First-principles data

| Formula | Space group | Case | Method | Remark | Result |
|---|---|---|---|---|---|
| monoclinic zirconium dioxide | P2<sub>1</sub>/c | defect pair of a silicon dopant on a zirconium site and an oxygen-site vacancy, charge -1, spin 1/2, on the O site with 3 Zr at a mean 2.09 Å, about C1 symmetry, nucleus: Si with 2 O at 1.69 to 1.72 Å and 1 Zr at 2.77 Å, part of the defect and with the most spin | r2SCAN on HSE06 geometries | the isotropic part lacks core polarization | ²⁹Si isotropic hf coupling (A<sub>xx</sub> + A<sub>yy</sub> + A<sub>zz</sub>)/3 -726 MHz; anisotropic ²⁹Si hyperfine constant b (A∥ = a + 2b) -60.1 MHz |
| a-SiO<sub>2</sub> with F at an areal density of 4.1 × 10¹⁴ cm⁻² | - | etch step (*O)2SiF2 + HF(g) + H2O(g) → (*O)SiF3 + *OH + H2O(g) (HF breaking the Si-O back bond, with H2O as the proton's relay; once the site has reacted with 1 HF), 1.45 nm² slab cell, reaction at the Si with starting bonds of 1.56 and 1.57 Å to F and 1.60 and 1.60 Å to O, of which the 1.60 Å one is cleaved | HSE06-D3(BJ)//r2SCAN+rVV10 | one edge is a state of the slab's back; one patch of a glass that a learned potential made; one site of one small amorphous model; the surface is metastable, as it has a lower form | calculated initial thin-slab band gap including surface states 7.67 eV; slab valence band maximum (VBM) including surface states, relative to vacuum, before reaction -9.83 eV; position of the slab's lowest empty level prior to reaction, with the vacuum level set to zero -2.16 eV; calculated post-step slab gap (thin slab, incl. surface states, free of gaseous products) 7.71 eV; highest occupied energy level of the slab relative to vacuum after the reaction step and removal of any gaseous product -9.67 eV; bottom of the slab's unoccupied states relative to vacuum at the end of the step, with any evolved gas removed -1.96 eV |
| alpha-quartz GeO2 | P3121 | K migration by the interstitial mechanism, path: the lowest for long-range travel along one line, charge +1 | DFT-PBEsol | not checked against measurements | migration barrier E<sub>m</sub> 0.15 eV; activation volume for migration (positive when the barrier increases with pressure) 1.9 Å3; ∂E<sub>m</sub>/∂ε<sub>biax</sub> in the (001) plane, tensile strain positive -11 meV/%; min. dE_m/dε over orientations (uniaxial stress ∥ [100], tensile ε > 0) -72 meV/%; max. dE_m/dε over orientations (uniaxial stress ∥ [100], tensile ε > 0) 30 meV/% |
| Ti substituting for Al at the coincidence interface of Al3Sc(111) with Ti-terminated TiN(111) | - | one solute atom per 0.87 nm², matched at 1:4 surface cells, rotated by 0°, TiN strained by -3.4% and -3.4% | DFT-r2SCAN | not checked against measurements; an idealized interface, with no sites tried inside the TiN; the conductor would break within itself first | free-surface segregation energy from a substitutional site in bulk Al<sub>3</sub>Sc (negative if bound), solute on the Al<sub>3</sub>Sc fracture surface 0.01 eV |
| interstitial C atom beneath the Al<sub>3</sub>Ta(110) surface with Al termination | - | C: 1.4 at./nm², strongest-binding site 2.15–5 Å deep | BEEF-vdW on rescaled rev-vdW-DF2 geometries | the same calculation in rev-vdW-DF2 missed its lab check on pure metals | C incorporation energy referenced to gaseous CH<sub>4</sub> minus 2 H<sub>2</sub> (negative means exothermic) 2.49 eV; energy relative to adsorbed C -0.27 eV |
| hydroxylated rutile SnO2(110), with 4.7 terminal OH and 4.7 bridging OH per nm² | - | etch step *Sn + *OH + HCl(g) + H2O(g) → *Sn-Cl + H2O(g) + H2O(g) (HCl turning OH into H2O, with H2O as the proton's relay), simulation cell of 1.29 nm² | r2SCAN+rVV10 | sensitive to the slab's thickness | slab valence band maximum (VBM) including surface states, relative to vacuum, before reaction -7.49 eV; position of the slab's lowest empty level prior to reaction, with the vacuum level set to zero -5.20 eV; highest occupied energy level of the slab relative to vacuum after the reaction step and removal of any gaseous product -7.62 eV; bottom of the slab's unoccupied states relative to vacuum at the end of the step, with any evolved gas removed -5.41 eV |
| wurtzite gallium nitride | P6<sub>3</sub>mc | defect pair of a calcium dopant on a gallium site and an iron dopant on a gallium site, charge -1, spin 5/2, about Cs symmetry, nucleus: Ga with 4 N at 1.94 to 1.95 Å, 3.15 Å from the atom with the most spin, mean of 2 alike | r2SCAN on HSE06 geometries | - | ⁶⁹Ga quadrupole coupling constant -1.52 MHz; net spin within the atom's Voronoi cell 0.009 electrons |
| CH<sub>3</sub>CCH* → CH<sub>2</sub>CCH* + H* on the Si/Ti-terminated C54-TiSi<sub>2</sub>(131) surface (lattice parameters a < b < c) | - | - | harmonic transition-state theory on RPBE//rev-vdW-DF2 | - | log10 of the forward rate constant in s⁻¹ at 200 °C 2.8; log10 of the forward rate constant in s⁻¹ at 300 °C 4.5; log10 of the forward rate constant in s⁻¹ at 400 °C 5.7; base-10 logarithm of the per-site reverse rate constant in s⁻¹ at 300 °C and unit coverages 7.7; log10 of the reaction probability per gas-surface collision at 300 °C 0.0 |
| tungsten carbide | P-6m2 | vacancy-mediated iron diffusion, on the W sublattice, in a pair with one W vacancy | DFT-r2SCAN | not checked against measurements; activation energies built on it missed their lab check | migration barrier within the (001) plane 3.51 eV; upper bound on the 3D migration barrier 4.16 eV; highest saddle-point energy for solute jumps, relative to the most stable solute–vacancy pair 2.15 eV |
| amorphous GaZnO_x (Ga/Zn = 1/5) | - | O atom (bonded to 4 Zn; 3.26 Å from the defect) at interstitial H (charge -1; as a hydroxyl; nearest metals Zn at 2.5 Å, Zn at 2.5 Å, Zn at 2.8 Å, Zn at 2.9 Å and Ga at 3.0 Å) | HSE06 on r2SCAN geometries | such values missed their lab check; a learned potential made the glass; metals trap two of the electrons, and in HSE06 such forms are almost never as stable as charge +1; includes a lasting rearrangement of the glass | C_Q(¹⁷O) 2.39 MHz |
| titanium monosilicide | Pnma | cadmium dopant on a silicon site, chemical potentials bounded by the elemental phases or spontaneous vacancy formation, competing compounds not considered | optB86b-vdW on r2SCAN geometries | not checked against measurements | defect formation energy of dissolved Cd, Ti-rich chemical potentials, bulk Cd reference 1.02 eV; defect formation energy of dissolved Cd, Si-rich chemical potentials, bulk Cd reference 2.56 eV |
| loss of the cyclic CCHCHCHCH ligand from adsorbed Ir(cyclo-CCHCHCHCH) to the Ir(211) surface, leaving Ir* | - | - | harmonic transition-state theory on r2SCAN+rVV10//rev-vdW-DF2 | the same calculation in rev-vdW-DF2 missed its lab check on barriers; an adsorbate's ring lies on the surface, and has nearly left its metal | log10 of the forward rate constant in s⁻¹ at 200 °C -1.9; log10 of the forward rate constant in s⁻¹ at 300 °C 0.7; log10 of the forward rate constant in s⁻¹ at 400 °C 2.6 |
| one more H atom on RhAl(110) with Al/Rh termination and 11.9 H per nm² already adsorbed | - | in-plane cell area 1.01 nm² | RPBE//rev-vdW-DF2 | the same calculation in rev-vdW-DF2 missed its lab check on clean surfaces | E<sub>f</sub> [reference species: H<sub>2</sub>(g)] 0.02 eV; weakening of adsorption relative to the clean surface (positive if weaker) 0.38 eV |
| zinc-blende GeSi | F-43m | bromine dopant on a germanium site, modeled as ordered, charge state q = +1 | HSE06 (partly with r2SCAN force constants) + T-matrix | not checked against measurements; rough, as its electronic state depends on the k-points; the real, disordered material conducts heat much less well; rough, as an atom is too loosely held to be harmonic | lowest frequency of resonant phonon scattering, identified from phase shifts, sharp or broad 1.7 THz |
| amorphous phase of TeO<sub>2</sub> | - | reaction Te-O + HF → Te-F + H-O of one molecule with one Te-O bond, a single typical 1.99 Å bond between the attacked Te (bound to 4 O) and the leaving O (bound to 2 Te, bond angle 126°) | PBE0-D3(BJ) on r2SCAN+rVV10 geometries | a learned potential made the glass; the molecule splits at another bond first; the attacked bond doesn't fully break | calculated Γ-point band gap of the product supercell 4.18 eV |
| pre-reaction complex of the gas-phase oxidative addition CuI + H<sub>2</sub>O → CuH(OH)I | - | spin multiplicity 1 | ωB97X-D3(BJ) | - | distance between the O and H atoms whose bond is broken in the reaction 0.97 Å; Mayer bond order of the O–H bond broken in the reaction 0.96; copper–oxygen distance for the bond that the reaction forms 1.99 Å; Mayer bond index of the Cu-O bond that the reaction creates 0.36; copper–hydrogen distance for the bond that the reaction forms 2.56 Å; Mayer bond index of the Cu-H bond that the reaction creates 0.00 |
| Ga<sub>2</sub>O<sub>3</sub> (amorphous) | - | Ga atom (with a share of the trapped electrons; neighbours O at 1.92, 2.03, 2.10 and 2.14 Å; nearest metal Ga at 2.52 Å; 2.58 Å from the defect) at an O vacancy holding one H (charge -1; as H on metal; the missing O was bonded to 3 Ga; nearest metals Ga at 2.0 Å, Ga at 2.0 Å, Ga at 2.6 Å, Ga at 2.7 Å and Ga at 3.0 Å) | HSE06 on r2SCAN geometries | such values missed their lab check; a learned potential made the glass; metals trap two of the electrons; the sign means little, as η is near 1 | ⁷¹Ga quadrupole coupling constant (C_Q) 27.2 MHz; electric field gradient asymmetry parameter 0.90 |
| clean β-Si<sub>3</sub>N<sub>4</sub>(10-10) slab | - | intact adsorbed EtOH, adsorbed at a surface density of 0.76 × 10¹⁴ per cm² | r2SCAN on r2SCAN+rVV10 geometries | a bond of the surface opens | adsorption-induced vacuum level shift ΔE<sub>vac</sub> (relative to the surface without adsorbate) -1.39 eV |
| the aqueous cleavage of the Si-H bond of Si(OH)-H on an edge of a ten-atom cage cut from silicon and capped with H, as on a (100) face (a cluster model of silicon) by HF with H3O⁺ | - | 3 further explicit waters, etchant at 1 mol/L, its parts already together, associative path | PBE0-D3(BJ)/SMD//B3LYP-D4 | this method missed its lab check | Gibbs energy of activation at 25 °C taken as the largest increase from the reactants or any preceding minimum 70.1 kJ/mol; log10 of the reaction rate per bond in 1/s from the Eyring equation at 25 °C with the preassociated etchant complex at 1 M 0.5 |
| reaction Ru(dmbd)(CO)3* → Ru(dmbd)(CO)2* + CO* on Ru(0001) precovered with 3.8 CO per nm² | - | 1.59 nm² cell, dmbd: 2,3-dimethylbutadiene | optB88-vdW//rev-vdW-DF2 | the same calculation in rev-vdW-DF2 missed its lab check on clean surfaces' barriers; the clean surface's value is doubtful | ΔΔE_TS (covered − clean, each vs. gas phase) 0.01 eV |
| H adatom on Mo(321) already carrying 7.2 CH<sub>3</sub> species/nm² | - | in-plane cell area 1.11 nm² | RPBE//rev-vdW-DF2 | the same calculation in rev-vdW-DF2 missed its lab check on clean surfaces; the search may have missed a lower arrangement of the layer | E<sub>f</sub> [reference species: H<sub>2</sub>(g)] -0.58 eV; weakening of adsorption relative to the clean surface (positive if weaker) 0.11 eV |
| antimony(III) telluride | - | Sb knock-on, tetradymite, 6 × Te coordination, 140-atom box at 0 K, r2SCAN+rVV10 equilibrium lattice, recoil about 3° off [0001] and 53° off a bond, impact parameter 2.2 Å to the Te atom 4.8 Å downstream, one 4.38 eV trajectory | r2SCAN molecular dynamics | - | distance between the recoiling atom and its original site 82.1 fs into the recoil 1.54 Å; distance between the recoiling atom and its original site 119.6 fs into the recoil 1.80 Å; distance between the recoiling atom and its original site 172.1 fs into the recoil 2.07 Å; distance between the recoiling atom and its original site 254.6 fs into the recoil 2.65 Å; distance between the recoiling atom and its original site 382.1 fs into the recoil 3.20 Å; distance between the recoiling atom and its original site 577.1 fs into the recoil 3.01 Å |
| polar orthorhombic (Pca2_1) Hf<sub>0.5</sub>Zr<sub>0.5</sub>O<sub>2</sub>, Al on 6.25% of cation sites, Ti on 3.12% of cation sites, compensating O vacancies on 1.56% of O sites | - | zero external stress, random alloy modelled by one Zr<sub>15</sub>Hf<sub>14</sub>Al<sub>2</sub>TiO<sub>63</sub> SQS | DFT-HSE06 | not checked against measurements | lattice parameter a 5.260 Å; b-axis length 5.010 Å; lattice constant c 5.056 Å |
| amorphous InZnO_x (In/Zn = 5/1) | - | O atom (bonded to 3 In and 1 Zn; 2.92 Å from the defect) at an O vacancy with one H 2.8 Å away (charge -1; as H on metal; the missing O was bonded to 2 In and 1 Zn; the metals nearest to the vacant site are In at 1.8 Å, Zn at 1.9 Å, In at 2.5 Å, Zn at 2.7 Å and In at 3.6 Å) | DFT-r2SCAN | not checked against measurements; a learned potential made the glass; it may ionize in a larger cell; metals trap two of the electrons, and in HSE06 such forms are almost never as stable as charge +1; without the cell's charged background, about 0.2 eV higher per unit of positive charge; with the core hole its sign may differ | ΔE<sub>B</sub>(O 1s, initial state) with respect to the pristine-film O average 0.32 eV; O 1s binding energy shift in the initial-state approximation, relative to the same atom without the defect -0.28 eV |